formula & case & functional & remark & result \\
\hline
ferroelectric orthorhombic HfO2 & H–Ta complex (H_i–Ta_Hf), charge -1, C1 symmetry, local vibrational mode: the 2nd highest of 3 & DFT (r2SCAN) & - & harm. freq. 1470 cm^-1; harmonic LVM frequency ω after D-for-H substitution at the defect 1054 cm^-1 \\
α-quartz SiO2(10-10) with 7.6 vicinal silanols per nm² & band of the Si-O stretch of OH bonded to Si (one mode per cell) at the reacting site before the step O-H* + SiMe3(NMe2) → O-SiMe3* + HNMe2, 1.3 nm² supercell & rev-vdW-DF2 & such values missed their lab check in r2SCAN+rVV10; less sure, as it couples to atoms that were held & harm. freq. 878 cm^-1 \\
otherwise hydrogen-terminated Si(111) surface & band of the antisymmetric B-H stretch of BH2 bonded to Si (one mode per cell) at the reacting site after the step BH3(g) → BH2* + H* (at two neighbouring top atoms (bare Si and bare Si)), 1.2 nm² supercell & rev-vdW-DF2 & the product may have lower forms & harm. freq. 2585 cm^-1 \\
β-Si3N4(0001) functionalized with NH2 at 6.0/nm² and NH at 6.0/nm² & band of the twist of NH2 bonded to Hf and Si (mixed with the wag of NH2 bonded to Hf and Si; the higher in wavenumber of 2 such; one mode per cell) at the reacting site after the step N-HfCl2(NH2)* + NH3 → N-HfCl(NH2)2* + HCl (earlier: HfCl4 binds at N-H and loses Cl as HCl, then NH3 replaces the grafted group's Cl with NH2, releasing HCl), 1.5 nm² supercell & rev-vdW-DF2 & such values missed their lab check in r2SCAN+rVV10; the product may have lower forms & harm. freq. 1040 cm^-1 \\
hydroxylated alpha-Al2O3 (0001) carrying 15.3 × 10¹⁴ bridging OH/cm² & band of the bend of OH bonded to two Al and Ti (mixed with the bend of OH bonded to two Al; the 3rd highest in wavenumber of 4 such; one mode per cell) at the reacting site after the step O-SiMe3* + TiCl4 → O-TiCl3* + SiMe3Cl (earlier: SiMe3(NMe2) binds at O-H and loses NMe2 as HNMe2), 1.4 nm² supercell & r2SCAN+rVV10 & such values missed their lab check in r2SCAN+rVV10; the product may have lower forms & harm. freq. 928 cm^-1 \\
Ir(111) + 1/4 ML O (fcc hollows, 2×2) & gain peak (mostly the bend of CH bonded to two C and Ru; the lower in wavenumber of 2 such) in the infrared difference spectrum (after less before, reacting groups only, field normal to the surface, 20 cm-1 line width) of the step Ru(EtCp)2 → C14H17Ru* + H* (Ru(EtCp)2 dissociates at a C-H bond of an ethyl's CH3), 1.0 nm² supercell & r2SCAN+rVV10 & such values missed their lab check in r2SCAN+rVV10; the product may have lower forms & harm. freq. 1033 cm^-1 \\